First-principles data

Within RPBE on rescaled r2SCAN geometries, a freestanding 1.21-nm-diameter nanowire oriented along the [100] direction of NbP (niobium phosphide) [No. 109] (24 atoms per unit cell, composition Nb12P12) is found to have a largest atomic magnetic moment of 0.64 μB, a lowest atomic magnetic moment (negative if opposed to the largest) of -0.27 μB and a net sum of the atomic magnetic moments (per 24-atom cell) of 1.43 μB. Bis(cyclopentadienyl)dihydridomolybdenum adsorbed on amorphous SiO2 with 4.1 OH per nm² (1.45 nm² cell, gas at 10 Pa) was studied in transition-state theory on r2SCAN+rVV10 (remark: not checked against measurements; one patch of a glass that a learned potential made; the slab has a lower form), where its log10 of the equilibrium fractional coverage by the intact molecule, ignoring reactions (250 °C) equals -2.3. Within r2SCAN+rVV10, a free-standing cubic (P-43m) ZrO2(111) slab with 5 cation layers (at -6% biaxial strain, bare, held to its symmetry) (remark: not checked against measurements; keeps its phase only while its symmetry is held) is found to have a polar displacement in the film's middle as a share of the bulk's (along the bulk's direction) of 10 %. Within HISS, an O vacancy with added 2 F near the interface of HfO2/SiO2 on Si0.75Ge0.25(001) strained to Si (in amorphous SiO2 on top of Si0.75Ge0.25(001), 0.1 Å away from their boundary, interface 1) (remark: one site in one model; one charge is only metastable; the same calculation in HSE06 missed its lab check) is found to have a transition level above valence band of Si0.75Ge0.25 (+2/0) of -0.76 eV and a transition level above valence band of Si0.75Ge0.25 (+1/0) of -1.74 eV. Within transition-state theory on r2SCAN+rVV10, the etch step (*Ge)2(*SiF)GeF + HF(g) → (*Ge)(*SiF)GeF2 + *GeH (HF breaking the Ge-Ge back bond) on 2×1-reconstructed Si0.5Ge0.5(100) surface, one F per dimer atom (1.22 nm² supercell) (remark: this method missed its lab check on barriers; one random arrangement of the alloy) is found to have a log10 of the rate of crossing the barrier in s⁻¹ (from the gas at 1 Torr, per free site, 25 °C) of -14.7, a log10 of the rate of crossing the barrier in s⁻¹ (from the gas at 1 Torr, per free site, 250 °C) of -7.2, a log10 of the rate of crossing the barrier in s⁻¹ (from the gas at 1 Torr, per free site, 600 °C) of -3.1, a log10 of the rate constant of crossing the barrier in s⁻¹ (from the adsorbed state, 25 °C) of -13.9, a log10 of the rate constant of crossing the barrier in s⁻¹ (from the adsorbed state, 250 °C) of -2.6 and a log10 of the rate constant of crossing the barrier in s⁻¹ (from the adsorbed state, 600 °C) of 3.5. Within transition-state theory on rev-vdW-DF2//r2SCAN+rVV10, tetrakis(dimethylamido)hafnium adsorbed on a full inhibitor layer of N,N-dimethylaniline (bound by PhNMe2 → C8H10N* + ½ H2; 1.9 per nm²) on Ru (0001), bare (10 Pa gas pressure, 1.57 nm² cell) (remark: not checked against measurements; with estimated vibrations) is found to have a log10 of the equilibrium fractional coverage by the intact molecule, ignoring reactions (250 °C) of -8.7. Within HSE06 ΔSCF on r2SCAN geometries, Cd at an interstitial site in diamond cubic silicon [No. 227] (charge +2, atom: Si with 4 Si at 2.33 to 2.47 Å and 1 Cd at 2.54 Å, 2.5 Å from the defect) (remark: such values missed their lab check; one k-point can split like atoms by about 0.3 eV; the frozen core may make Si's shifts 10 to 20% too large) is found to have a core-level Si 2p binding-energy shift (relative to the perfect crystal) of 1.03 eV. CF on an otherwise clean Cu(111) surface (undissociated, 1.14 molecules/nm²) was studied in vdW-DF2, where its shortest bond from adsorbate C to surface Cu equals 1.95 Å. Within r2SCAN meta-GGA, a doubly H-occupied O vacancy in amorphous InGaZnO4 (Fermi energy set to the CBM, with respect to ½O2 and ½H2) (remark: a learned potential made the glass; not checked against measurements) is found to have a standard deviation over sites of the formation energy (charge +2) of 0.40 eV. Within LC-ωPBE-D3(BJ)/SMD//B3LYP-D4 with no outer waters, the aqueous conversion of [Zn(C2H7O7P2)(H2O)4]⁺ (octahedral, singlet, ligand bound by 2 phosphoryl O, protonated at alcohol O and phosphoryl O ×3) to [Zn(C2H7O7P2)(H2O)4]⁺ (octahedral, singlet, ligand bound by 1 alcohol OH and 1 phosphoryl O, protonated at coordinated alcohol O and phosphoryl O ×3) (ligand, in any protonation state: 1-hydroxyethane-1,1-diphosphonate) (remark: not checked against measurements) is found to have a standard Gibbs energy change at 25 °C of -2.3 kJ/mol. The reaction 2 N(surface) + 3 H2O(g) → 3 O(surface) + 2 NH3(g) on rearranged form of bare β-Si3N4(0001), after replacing 2 N by 3 O at 2.0 places per nm² (1.50 nm² supercell) was studied in RPBE//r2SCAN+rVV10 (remark: not checked against measurements; a rebuilt layer, which a real surface needn't reach; its edge-sharing tetrahedra may be unusually reactive), where its mean reaction energy (from zero up to this coverage) equals -5.04 eV and its mean reaction energy (from 1.3 per nm² up to this coverage) equals -6.30 eV. Within r2SCAN+rVV10//rev-vdW-DF2, the reaction star-C4* → CCC* + C* on Ni/Si-terminated NiSi(111) (star-C4: three bare carbon atoms around a fourth) (remark: not checked against measurements; the surface itself rearranges) is found to have a reaction energy (each species adsorbed separately) of -1.11 eV.